DFT results

* gas-phase dissociative electron attachment e⁻ + RhCp(CO)(NMe3) → Rh(CO)(NMe3)⁻ + Cp: ωB97M-V//ωB97X-D3(BJ) (remark: not checked against measurements) thermochemical threshold energy at 0 K 2.49 eV
* gas-phase dissociative electron attachment e⁻ + AlH(OtBu) → AlH⁻ + OtBu: PBE0-D3(BJ)//ωB97X-D3(BJ) (remark: not checked against measurements) thermochemical threshold energy at 0 K 3.16 eV
* electron-attachment-induced CO loss from gas-phase Mo(CO)3(PF3) giving Mo(CO)2(PF3)⁻: ωB97M-V//ωB97X-D3(BJ) (remark: not checked against measurements) thermochemical threshold energy at 0 K 0.18 eV
* the gas-phase dissociative ionization e⁻ + SnH(OH)3 → SnH(OH)2 + OH⁺ + 2 e⁻: CCSD(T)//ωB97X-D3(BJ) (remark: not checked against measurements) thermochemical threshold energy at 0 K 16.93 eV
* the gas-phase dissociative electron attachment e⁻ + AlCl(OH)2 → AlCl(OH) + OH⁻: B2GP-PLYP-D3(BJ)//ωB97X-D3(BJ) (remark: not checked against measurements) thermochemical threshold energy at 0 K 3.70 eV
* Cl⁻ formation from gaseous ReOCl$_3$ by electron-induced ion-pair dissociation, leaving ReOCl$_2$⁺: CCSD(T)//ωB97X-D3(BJ) (remark: not checked against measurements; some of this molecule's thresholds have a large triples correction; a ground state's spin is unsure) thermochemical threshold energy at 0 K 8.55 eV
* gas-phase ion-pair formation e⁻ + Zn(NMe2) → Zn⁺ + NMe2⁻ + e⁻: B2GP-PLYP-D3(BJ)//ωB97X-D3(BJ) (remark: not checked against measurements) thermochemical threshold energy at 0 K 9.25 eV
* process WSF$_4$(g) + e⁻ → WSF$_3$(g) + F⁺(g) + 2e⁻: B2GP-PLYP-D3(BJ)//ωB97X-D3(BJ) (remark: not checked against measurements) thermochemical threshold energy at 0 K 22.85 eV
* EI fragmentation Fe(CO)$_3$(PH$_3$) + e⁻ → [PH$_3$]⁺ + Fe(CO)$_3$ + 2e⁻ (gas phase): ωB97M-V//ωB97X-D3(BJ) (remark: not checked against measurements; a ground state's spin is unsure) thermochemical threshold energy at 0 K 11.00 eV
* the gas-phase dissociative ionization e⁻ + MoO2Cl(OEt) → MoO2(OEt) + Cl⁺ + 2 e⁻: CCSD(T)//ωB97X-D3(BJ) (remark: not checked against measurements; some of this molecule's thresholds have a large triples correction) thermochemical threshold energy at 0 K 17.18 eV
* gas-phase ion-pair formation e⁻ + SbH2(NMe2) → SbH2⁻ + NMe2⁺ + e⁻: r2SCAN-D4//ωB97X-D3(BJ) (remark: not checked against measurements; a ground state's spin is unsure; the ion is taken intact, though it has a lower isomer) thermochemical threshold energy at 0 K 9.13 eV
* reaction CrO$_2$Cl(g) + e⁻ → CrO$_2$⁺(g) + Cl(g) + 2e⁻: ωB97M-V//ωB97X-D3(BJ) (remark: not checked against measurements; the double hybrid and the other functionals disagree) thermochemical threshold energy at 0 K 13.34 eV
* gas-phase dissociative electron attachment e⁻ + BH2(iPr) → BH(iPr) + H⁻: PBE0-D3(BJ)//ωB97X-D3(BJ) (remark: not checked against measurements) thermochemical threshold energy at 0 K 3.68 eV
* TaFCl$_2$⁻ + F dissociation channel of electron attachment to an isolated TaF$_2$Cl$_2$ molecule: r2SCAN-D4//ωB97X-D3(BJ) (remark: not checked against measurements) thermochemical threshold energy at 0 K 4.91 eV
* gas-phase dissociative ionization e⁻ + FeCp(SiH3)(CO) → FeCp(SiH3) + CO⁺ + 2 e⁻: B2GP-PLYP-D3(BJ)//ωB97X-D3(BJ) (remark: not checked against measurements; spin-contaminated) thermochemical threshold energy at 0 K 15.46 eV
* the gas-phase dissociative ionization e⁻ + SiCl2(SMe) → SiCl2⁺ + SMe + 2 e⁻: CCSD(T)//ωB97X-D3(BJ) (remark: not checked against measurements) thermochemical threshold energy at 0 K 11.51 eV
* the gas-phase dissociative electron attachment e⁻ + CH2FCH2F → CH2FCH2 + F⁻, parent molecule: 1,2-difluoroethane: CCSD(T)//ωB97X-D3(BJ) (remark: not checked against measurements) thermochemical threshold energy at 0 K 1.41 eV
* gas-phase ion-pair formation e⁻ + GeMe3(acac) → GeMe3⁺ + acac⁻ + e⁻, acac: acetylacetonato: ωB97M-V//ωB97X-D3(BJ) (remark: not checked against measurements) thermochemical threshold energy at 0 K 6.88 eV
* reaction MoO$_2$I$_2$(g) + e⁻ → MoO$_2$I⁺(g) + I(g) + 2e⁻: CCSD(T)//ωB97X-D3(BJ) (remark: not checked against measurements; some of this molecule's thresholds have a large triples correction) thermochemical threshold energy at 0 K 11.78 eV
* gas-phase dissociative ionization e⁻ + GaH(NMe3) → Ga(NMe3)⁺ + H + 2 e⁻: B2GP-PLYP-D3(BJ)//ωB97X-D3(BJ) (remark: not checked against measurements) thermochemical threshold energy at 0 K 7.45 eV
* SiS⁻ + S dissociation channel of electron attachment to an isolated SiS$_2$ molecule: CCSD(T)//ωB97X-D3(BJ) (remark: not checked against measurements) thermochemical threshold energy at 0 K 2.83 eV
* IrH$_2$⁻ + F dissociation channel of electron attachment to an isolated IrH$_2$F molecule: ωB97M-V//ωB97X-D3(BJ) (remark: not checked against measurements; unsure, as CCSD(T) disagrees; a ground state's spin is unsure) thermochemical threshold energy at 0 K 3.33 eV
* EI fragmentation NiO(OH) + e⁻ → [OH]⁺ + NiO + 2e⁻ (gas phase): r2SCAN-D4//ωB97X-D3(BJ) (remark: not checked against measurements) thermochemical threshold energy at 0 K 16.53 eV
* Cl⁻ formation from gaseous SiOCl(OH) by electron-induced ion-pair dissociation, leaving SiO(OH)⁺: ωB97M-V//ωB97X-D3(BJ) (remark: not checked against measurements) thermochemical threshold energy at 0 K 10.04 eV
* gas-phase dissociative electron attachment e⁻ + nPrNH2 → C2H5⁻ + CH2NH2, parent molecule: propylamine: PBE0-D3(BJ)//ωB97X-D3(BJ) (remark: not checked against measurements) thermochemical threshold energy at 0 K 3.66 eV
* gas-phase dissociative electron attachment e⁻ + Cu(acac)(CO) → Cu(CO) + acac⁻, acac: acetylacetonato: r2SCAN-D4//ωB97X-D3(BJ) (remark: not checked against measurements) thermochemical threshold energy at 0 K 1.89 eV
* the gas-phase dissociative ionization e⁻ + MoH2F → MoHF + H⁺ + 2 e⁻: r2SCAN-D4//ωB97X-D3(BJ) (remark: not checked against measurements) thermochemical threshold energy at 0 K 16.17 eV
* the gas-phase dissociative electron attachment e⁻ + InCl2(NMe2) → InCl(NMe2)⁻ + Cl: ωB97M-V//ωB97X-D3(BJ) (remark: not checked against measurements) thermochemical threshold energy at 0 K 1.21 eV
* electron-impact cracking of ReO$_2$(OH) gas to ReO$_2$⁺ + OH + 2e⁻: B2GP-PLYP-D3(BJ)//ωB97X-D3(BJ) (remark: not checked against measurements; a ground state's spin is unsure) thermochemical threshold energy at 0 K 14.31 eV
* gas-phase dissociative electron attachment e⁻ + B(OiPr)3 → B(OiPr)2⁻ + OiPr: r2SCAN-D4//ωB97X-D3(BJ) (remark: not checked against measurements) thermochemical threshold energy at 0 K 5.17 eV
* dissociative electron attachment to gas-phase HCOOH forming OH⁻ and HCO, parent molecule: formic acid: r2SCAN-D4//ωB97X-D3(BJ) (remark: not checked against measurements) thermochemical threshold energy at 0 K 2.93 eV
* F⁻ formation from gaseous ZrFCl$_3$ by electron-induced ion-pair dissociation, leaving ZrCl$_3$⁺: CCSD(T)//ωB97X-D3(BJ) (remark: not checked against measurements) thermochemical threshold energy at 0 K 11.06 eV